Computed values

At the LAK on r²SCAN geometries level, the P-4m2 phase of InAlP$_{2}$ in which cadmium substitutes for 12.5% of the aluminum atoms (1.4×10²¹ dopants per cm³) (ordered alloy, periodic array of neutral dopants, at the undoped r2SCAN lattice, no spin-orbit coupling) (remark: the same calculation in HSE06 missed its lab check; the band is ill-defined at some k-points; the mass is rough, as the band is strongly mixed) shows a hole Drude effective mass of 0.715 mₑ and an ω$_{p}$ (unscreened) of 1.62 eV. At the TASK on r²SCAN geometries level, the F-43m ZnTe host with nitrogen incorporated at 1.56% of the tellurium lattice positions (2.8×10²⁰ cm⁻³) (periodic array of neutral dopants, at the undoped r2SCAN+rVV10 lattice, no spin-orbit coupling) (remark: the same calculation in HSE06 missed its lab check) shows a hole Drude effective mass of 0.527 mₑ and an ω$_{p}$ (unscreened) of 0.853 eV.